Calculated properties

formula	space group	system	theory	remark	result
GaN	P63mc, hexagonal	O interstitial at the (a+c)-type threading dislocation of mixed character, 1/3⟨11-23⟩ dislocation on (1-100), line parallel to [0001], energetically preferred core among those found, defect–defect distance along the line 10.4 Å	r2SCAN	-	nearest-neighbor distance of O in bulk, q = 0 1.46 Å; Löwdin partial charge of O in the bulk for the 0 charge state -0.46 e; defect-induced volume change upon relaxation in the bulk, charge 0 10.5 Å³
B diffusion in bulk Ir	-	-	r2SCAN	this method missed its lab check	B interstitial migration energy barrier 2.40 eV
zinc-blende BN	-	N on the B site, defect charge 0, point group C3v	PBEsol at r²SCAN's lattice	-	average distance between the defect N atom and 3 neighboring N atoms 1.434 Å
ZrN	Fm-3m, cubic	suspended (110)-oriented film, 1.13 nm in thickness,, 7-layer slab	RPBE on rescaled r²SCAN geometries	-	electronic density of states at the Fermi energy, N(E_F) 0.451 states/(eV atom)
Rh(acac)(cod) adsorbed on Rh(211) precovered with 7.3 CO per nm²	-	1.78 nm² cell, acac: acetylacetonate, cod: 1,5-cyclooctadiene	optB88-vdW//rev-vdW-DF2	the same calculation in rev-vdW-DF2 missed its lab check on clean surfaces	adsorption energy E_ads (negative = bound) -2.22 eV; change in E_ads with respect to the pristine surface (positive = less strongly bound) 1.24 eV
C	Fd-3m, cubic	Mg-C pair (Mg_C–C_i), charge state -1, C1 symmetry, close to Cs	RPBE at r²SCAN's lattice	-	average distance between the defect C atom and 2 neighboring C atoms 1.533 Å
TaAl3	I4/mmm, tetragonal	D0₂₂, P = 4 GPa	r2SCAN	-	cell parameter a 3.800 Å; unit cell dimension c 8.419 Å
clean TiN(100) surface	-	one impact of a neutral 5 eV H atom, incident along the normal, aimed at a point 0.1 Å from the highest Ti atom, on a line that passes 0.10 Å from Ti 0.2 Å below the top and 0.10 Å from N 2.2 Å below the top, slab at 0 K	r²SCAN molecular dynamics	not checked against measurements; one trajectory, not a mean; leaves out the loss to the electrons, which may be larger	exit angle of the scattered H from the surface normal 9 deg; total scattering angle of reflected H with respect to the incident beam direction 171 deg
an O vacancy near the interface of Al2O3 on In0.5Ga0.5As(110)	-	2.5 Å into the amorphous Al2O3 from interface 2, the lower (110) face of In0.5Ga0.5As against Al2O3, at a site bonded to 3 Al	HISS	one site in one model; includes a wider rearrangement of the stack; not converged with the cell's size; a lower structure may be missing; the same calculation in HSE06 missed its lab check	thermodynamic charge transition level ε(+2/0) referenced to the In0.5Ga0.5As valence band maximum 0.26 eV
monoclinic HfO2	-	N-Sc pair (N_O–Sc_Hf), charge +1, spin 1/2, on the O site with 3 Hf at a mean 2.08 Å, about C1 symmetry, nucleus: O with 3 Hf at 2.05 to 2.11 Å, 2.72 Å from the atom with the most spin	r²SCAN on HSE06 geometries	-	¹⁷O quadrupole coupling constant -0.78 MHz; site spin magnetisation (Voronoi-cell integration) 0.031 electrons
(2×1) reconstruction of clean Si(001)	-	band of the antisymmetric deformation of SiH3 bonded to Ge (2 modes per cell) at the reacting site after the step SiH4(g) → SiH3* + H* (at neighbouring atoms of two dimers in one row (bare Ge and bare Ge)), cell area 2.4 nm²	rev-vdW-DF2	not checked against measurements; the product may have lower forms	IR intensity per cell with the field normal to the surface 1.4 km/mol
SiC	P63mc	Te on Si's site at the triple Shockley stacking fault (5,3) on (0001), 4H polytype, Zhdanov numbers counted towards the Si face, charge 0	PBEsol on rescaled r²SCAN geometries (VASP)	not checked against measurements	segregation energy at the site closest to the fault plane (relative to the bulk cubic site, negative if bound) -0.315 eV; E_seg at the lowest-energy site near the fault (referenced to the cubic site in the bulk, negative means bound) -0.409 eV
theta-Al2O3	-	Mg-vacancy pair (Mg_Al–V_O), charge 0, spin 1/2, on the O site with 3 Al at a mean 1.83 Å and the Al site with 6 O at a mean 1.93 Å, about C1 symmetry, nucleus: Mg with 5 O at 1.95 to 2.10 Å, part of the defect, 3.33 Å from the atom with the most spin	HSE06	this charge is never the stable one; the isotropic part lacks core polarization	magnesium-25 hyperfine interaction along the principal axis of weakest coupling -6.04 MHz; ²⁵Mg principal hyperfine coupling constant of intermediate magnitude -6.06 MHz; largest-magnitude ²⁵Mg A-tensor eigenvalue -9.42 MHz
hydroxylated MgO(111), with 13.1 bridging OH per nm²	-	reaction O-H* + ZnEt2 → O-ZnEt* + C2H6 (first ligand exchange), 0.91 nm² supercell	r²SCAN+rVV10	-	highest occupied level of the slab relative to the vacuum level after the reaction and removal of any gaseous product -4.78 eV; position of the reacted slab's lowest empty electronic state relative to E_vac after release of any product gas -1.54 eV; μ_after − μ_before for the surface in this step (per cell, outward component, without any gaseous product) -0.51 e Å
SiCl3(hfac) + e⁻ → SiCl3 + hfac⁻ (gas-phase DEA)	-	hfac: hexafluoroacetylacetonato	r²SCAN-D4//ωB97X-D3(BJ)	not checked against measurements	thermodynamic threshold energy at 0 K -0.10 eV
single F-for-O substitution in an amorphous oxide with cation composition In:Ga:Zn = 1:1:2	-	mean across sites	DD-PBE0	a learned potential made the glass; not checked against measurements; some of its traps are shallow in r2SCAN, and may ionise in a larger cell	transition level ε(+/-) measured down from the CBM -0.17 eV
rutile GeO2	-	Al-N pair (Al_Ge–N_O), charge +1, spin 1/2, about C1 symmetry, nucleus: O with 1 N at 1.42 Å, 1 Al at 1.97 Å and 1 Ge at 2.03 Å, 1.42 Å from the atom with the most spin	DD-PBE0 on HSE06 geometries	this charge is never the stable one	isotropic part of the ¹⁷O hyperfine tensor -9.18 MHz; electron–nuclear dipolar coupling constant T for ¹⁷O (A∥ = A_iso + 2T) -14.7 MHz; ¹⁷O quadrupole coupling constant -12.7 MHz; site spin magnetisation (Voronoi-cell integration) 0.068 electrons
Ca/Si co-substituted AlN in the layered hexagonal phase, kept flat, with cation-site fractions of 16.7% and 16.7%, respectively	-	film constrained in plane to the (0001) net of the wurtzite phase, equibiaxial strain +3%, alloy modeled by one Al32Ca8Si8N48 SQS	HSE06 on r²SCAN+rVV10 geometries	not checked against measurements	energy difference from the wurtzite film, E − E_film(wurtzite) 313.9 meV per formula unit
bare β-Ga2O3(010)	-	Cl atom (in Cl3Zr; bonded to Zr, and to Ga of the surface; one of 2 alike) of reacted ZrCl4 (split into Cl3Zr (on Ga and O) and Cl (on Ga)), coverage 0.73 per nm²	r²SCAN+rVV10	the surface is metastable, as it has a lower form; other products may be lower	Cl-Zr bond distance 2.67 Å; Cl–Ga bond length to the surface 2.26 Å; height above the topmost non-hydrogen atom of the adsorbate-free surface 1.8 Å
hydroxylated hexagonal La2O3(0001), with 10.0 OH per nm²	-	surface O atom (bonded to H and 2 La, and to Hf of the adsorbate; 0.2 Å above the adsorbate-free surface's top heavy atom) beside the adsorbed product of the step O-Hf(NEtMe)3* + H2O → O-Hf(NEtMe)2(OH)* + HNEtMe (earlier: Hf(NEtMe)4 binds at O-H and loses NEtMe as HNEtMe), coverage 0.83 per nm²	r²SCAN on r²SCAN+rVV10 geometries	one of several forms of this termination; the surface is metastable, as it has a lower form; the product may have lower forms	ground-state q_Bader(O) -1.34 e
reaction Al(iPr-amd)I* → AlI* + iPr-amd* on Al/Cu-terminated η2-CuAl(001) (axes b < c < a)	-	iPr-amd: N,N'-diisopropylacetamidinate	optB88-vdW//rev-vdW-DF2	this method puts whole depositions too far uphill	reaction energy for separately adsorbed reactants and products 0.24 eV
the gas-phase ligand exchange Zr(N(CH3)2)4 + Al(CH3)3 → Zr(N(CH3)2)3(CH3) + Al(N(CH3)2)(CH3)2	-	-	ωB97X-D3(BJ)	-	entropy of reaction at 298 K and 1 bar -7.6 J/(mol K); change in zero-point energy on reaction 4.4 kJ/mol
Si3Ge (P-4m2) with Pb on 2.08% of the Si sites (7.5×10²⁰ cm⁻³)	-	ordered alloy, periodic array of neutral dopants, site beside 2 Si and 2 Ge, at the undoped r2SCAN lattice, site symmetry mm2	r2SCAN	not checked against measurements; another form is close in energy, and other methods may prefer it	lattice strain parallel to c on releasing the cell constraint 0.378 %; strain normal to the c axis if the cell were allowed to relax 0.378 %; linear lattice strain per unit dopant concentration 5.02 Å³; calculated strain-induced band-gap shift (dopant lattice strain only) 0.025 eV
bulk SrF2	Fm-3m	etch reaction SrF2(s) + Hdmae(g) → SrF(dmae)(g) + HF(g) (dmae = 2-dimethylaminoethoxide)	rev-vdW-DF2//r²SCAN+rVV10	only r2SCAN+rVV10 has a lab check's verdict	overall reaction energy, normalized per atom removed 4.49 eV